When Fe₄Co₇Pt₃ (space group P4mm) is calculated with HSE12s, the electronic density of states near the Fermi level (within about 0.4 eV) is 0.262 states/eV per atom, the spin polarization ratio near the Fermi energy is -19.98 % and the maximum local spin moment is 3.559 μB.
When FeNiB (space group Pnma) is calculated with DFT-PBEsol, the electronic density of states near the Fermi level (within about 0.4 eV) is 0.630 states/eV per atom, the spin polarization ratio near the Fermi energy is -41.05 %, the Hill shear modulus is 125.8 GPa, the E_VRH is 326.3 GPa, the maximum local spin moment is 2.183 μB and the Poisson's ratio (Voigt–Reuss–Hill average) is 0.297.
We ran DFT-PBEsol on Al on the Zn site in LaZnPO (space group R3̄m) (1/8 substitution) and found that its unit-cell edge length a is 4.013 Å, its cell length c is 30.97 Å, its mean dopant-site bond length (CN = 4) is 2.398 Å and its relative variation of the volume per atom is 0.367 %.
When Mn substituting for Ru (14-fold site) in CaNb2Ru3 (space group P4/mmm) (1 in 12) is calculated with AM05 (remark: doubtful: it includes the strain energy of another functional's geometry), the substitutional energy is 0.34 eV.
We ran DFT (LDA) on a neutral Ca-on-Ba antisite in BaCaCuAl (space group R3m) (periodic cell with 28 atoms) and found that its electronic density of states near the Fermi level (within about 0.4 eV) is 0.927 states/eV per atom.
We ran PET-OMAD-S (machine-learned potential) on Ca₂WO₃F₄ (space group Cc) and found that its maximum phonon frequency at Γ (simulation cell) is 927.3 cm-1.
When Ti₄AuAsN₂ (space group P6̄m2) is calculated with DFT-PBEsol (remark: without LO-TO splitting), the ω_max(Γ) is 579 cm-1.
We ran r²SCAN+SOC on the (101) face of tetragonal U₃Si (9.7 Å thick film) (remark: doubtful: it includes the strain energy of another functional's geometry) and found that its specific surface energy is 1.80 J m⁻².
When the neutral Sn self-interstitial in Sn₁₂GeSiO₁₆ (space group P3m1) (periodic cell with 30 atoms) is calculated with DFT (r2SCAN), the largest atomic shift in the host crystal is 0.066 Å.
We ran r²SCAN+D3(BJ)-ATM on a neutral N interstitial in pyrite-type PdN2 (space group Pa-3) (48-atom cell, Pd-rich) (remark: doubtful: it includes the strain energy of another functional's geometry) and found that its defect formation enthalpy ΔHf is 2.73 eV.
We ran DFT-PBEsol on WFe2Ni (space group I-4m2) and found that its atomic volume is 11.6 Å^3/atom.
When the neutral Zn self-interstitial in Mg₁₄ZnGa (space group P6̄m2) (periodic cell with 48 atoms) is calculated with DFT (r2SCAN), the electronic density of states near the Fermi level (within about 0.4 eV) is 0.358 states/eV per atom.